First-principles data

Ni7CoSi8 [P-1, triclinic], Sn in dilute solid solution
functional: r²SCAN
heat of solution of tin on the silicon sublattice: 1.08 eV
E_sol(Sn_Si) at the solubility limit: 1.08 eV
change in supercell volume on replacing one silicon atom with tin: 9.2 Å3